Simulation summary

Within HISS+SOC, triclinic BaSrZnCd<sub>3</sub>Al<sub>2</sub>Si<sub>2</sub> [P1] is found to have a density of states within about 0.4 eV of the Fermi energy of 0.219 states/eV per atom and an energy relative to the composition-weighted average of Sr<sub>2</sub>ZnCd<sub>3</sub>Al<sub>2</sub>Si<sub>2</sub> and Ba<sub>2</sub>ZnCd<sub>3</sub>Al<sub>2</sub>Si<sub>2</sub> in their C2 forms of 3.750 meV per atom. Within LDA+SOC, tetragonal Hf<sub>2</sub>Co<sub>4</sub>AgAu [I4/mmm] is found to have a density of states within about 0.4 eV of the Fermi energy of 0.914 states/eV per atom, a largest local spin magnetic moment μ<sub>spin</sub> of 0.478 μ_B and a largest orbital moment magnitude on any atom of 0.034 μ_B. Within PBEsol, tetragonal Ba<sub>2</sub>Eu<sub>2</sub>InGa<sub>3</sub>Al<sub>4</sub> [I4mm] is found to have a density of states within about 0.4 eV of the Fermi energy of 1.192 states/eV per atom, a spin polarization near the Fermi level of 74.30 %, a Voigt–Reuss–Hill shear modulus of 23.35 GPa, a Young's modulus E in the Hill approximation of 57.41 GPa, an elastic constant C<sub>11</sub> of 86.73 GPa and an elastic constant C<sub>12</sub> of 2.08 GPa. monoclinic Hf<sub>2</sub>SnPtSe<sub>8</sub> [P2/m] (under uniaxial strain of -1.2% in the [100] direction) was studied in r2SCAN+D3(BJ), where its density of states within about 0.4 eV of the Fermi energy equals 0.218 states/eV per atom, its energy difference ΔE with respect to the unstrained lattice equals 0.815 meV per atom and its uniaxial normal stress (compression negative) equals -0.913 GPa. Within HSE06, monoclinic SrTaP<sub>2</sub>O<sub>8</sub> [C2/m] (-2% isotropic strain within the (001) plane) is found to have a density of states within about 0.4 eV of the Fermi energy of 0.169 states/eV per atom, an energy difference ΔE with respect to the unstrained lattice of 3.736 meV per atom and an average in-plane stress (tensile positive) of -2.287 GPa. Within PBEsol, monoclinic Ag<sub>2</sub>Au<sub>2</sub>Al [C2/m] is found to have a density of states within about 0.4 eV of the Fermi energy of 0.265 states/eV per atom and a maximum zone-centre phonon frequency ω<sub>max</sub> of the modelled cell of 219.5 1/cm. Within PBEsol, tetragonal NiRhPt<sub>4</sub>Al<sub>6</sub> [I4/mmm] is found to have a density of states within about 0.4 eV of the Fermi energy of 0.402 states/eV per atom. orthorhombic WCuIrRh [F222] was studied in r2SCAN, where its density of states within about 0.4 eV of the Fermi energy equals 0.428 states/eV per atom. Within rSCAN, trigonal In<sub>3</sub>Ga<sub>3</sub>N<sub>5</sub>As [P3m1] is found to have a density of states within about 0.4 eV of the Fermi energy of 0.147 states/eV per atom. Ta2TiCo9 [P-3m1] (+1.5% biaxial strain in the (0001) plane) was studied in HSE06, where its density of states within about 0.4 eV of the Fermi energy equals 0.266 states/eV per atom, its energy difference ΔE with respect to the unstrained lattice equals 9.126 meV per atom and its average in-plane stress (tensile positive) equals 8.305 GPa. Rh6ZnAgGa4 [I4/mmm] was studied in optB86b-vdW, where its density of states within about 0.4 eV of the Fermi energy equals 0.353 states/eV per atom. Within LDA, orthorhombic MoWCo<sub>6</sub> [Cmmm] is found to have a density of states within about 0.4 eV of the Fermi energy of 1.243 states/eV per atom, a spin polarization near the Fermi level of -9.87 % and a largest local spin magnetic moment μ<sub>spin</sub> of 0.618 μ_B.